{"compound": "a-InGaZnO₄ at a low density of 4.75 g/cm³", "system": "Zn atom (bonded to 4 O; 3.01 Å from the defect) at an O vacancy holding two H (charge 0; as two H on metals; the missing O was bonded to 1 In and 3 Zn; nearest metals Zn at 1.9 Å, In at 2.0 Å, Zn at 2.1 Å, Zn at 2.9 Å and Zn at 3.1 Å)", "method": "r2SCAN", "remark": "such values missed their lab check; a learned potential made the glass", "quadrupole coupling C_Q of ⁶⁷Zn [MHz]": 8.9, "field-gradient asymmetry η": 0.32}